At the HSEsol level, ordered PbZr₀.₇₅Ti₀.₂₅O₃ [Pm] shows a theoretical band gap including spin-orbit coupling of 3.57 eV, a theoretical density of 8.09 g/cm3 and a decomposition energy (negative if stable) of 41 meV atom⁻¹. At the DD-r2SCANH with spin-orbit coupling level, TlNaSe [P3m1] shows a DD-r²SCANH direct–fundamental gap difference E_g,dir − E_g of 0.30 eV.